HSE06 gives AgCu2Ta (#187) a lowest ω_opt(Γ) (< 0 if imaginary) of 50.50 1/cm.
r²SCAN gives Cu3NiP4Ru4 (#215) a lowest ω_opt(Γ) (< 0 if imaginary) of 105.7 1/cm.
HSE06 gives OZr3 (#167) a lowest ω_opt(Γ) (< 0 if imaginary) of 121.6 1/cm.
PBEsol predicts that Bi2NaO6Ta (#146) (+3% biaxial strain in the (10-10) plane) has a lowest ω_opt(Γ) (< 0 if imaginary) of 75.96 1/cm, a ⟨ε∞⟩ of 5.434 and a long-wavelength index of refraction (isotropic average) of 2.331.